r2SCAN (our DFT code, free layers: 2, k points: 12, layers: 4) run on atomic oxygen on the Rh monolayer supported on Ru(0001) at a strain of +4% finished: O adsorption energy at 1/4 ML = -2.12 eV, change in work function at 1/4 ML = 0.36 eV
r2SCAN (VASP, free layers: 2, k points: 12, layers: 4) run on oxygen on a monolayer of Pt on Cu on Pt(111) finished: O adsorption energy at 1/4 ML = -0.91 eV, O adsorption energy from 1/4 to 1/2 ML = -0.32 eV
the mean of r2SCAN and BEEF-vdW run on oxygen on a monolayer of V on W(110) finished: O adsorption energy at 1/4 ML = -5.40 eV, O adsorption energy from 1/4 to 1/2 ML = -4.91 eV, O adsorption energy from 1/2 to 1 ML = -3.99 eV, change in work function at 1/4 ML = -0.10 eV, upright O vibration at 1/4 ML = 480 cm⁻¹, energy of swapping the top two layers under oxygen = 0.57 eV/atom
BEEF-vdW (Quantum ESPRESSO) run on oxygen on a monolayer of Ni on Ni on Cu(111) at +2% strain finished: O adsorption energy at 1/4 ML = -2.45 eV
the mean of r2SCAN and BEEF-vdW run on O/Pt(1 ML)/Au(111) finished: O adsorption energy at 1/4 ML = -1.51 eV, O adsorption energy from 1/4 to 1/2 ML = -0.93 eV, O adsorption energy from 1/2 to 1 ML = 0.36 eV, change in work function at 1/4 ML = -0.08 eV, upright O vibration at 1/4 ML = 387 cm⁻¹, energy of swapping the top two layers under oxygen = 0.39 eV/atom
BEEF-vdW (VASP, cutoff ev: 600, free layers: 2, k points: 12, layers: 4, spin orbit: False) run on O* on Hf(0001) finished: O adsorption energy at 1/4 ML = -5.99 eV, upright O vibration at 1/4 ML = 427 cm⁻¹
r2SCAN (VASP, free layers: 2, k points: 12, layers: 4, spin orbit: False) run on oxygen adsorbed on +2%-strained Ir(111) with a subsurface Os layer finished: O adsorption energy at 1/4 ML = -1.67 eV, upright O vibration at 1/4 ML = 490 cm⁻¹
BEEF-vdW (VASP, free layers: 2, k points: 12, layers: 4) run on chemisorbed oxygen on Rh(111) with +1.5% lattice strain finished: O adsorption energy at 1/4 ML = -1.81 eV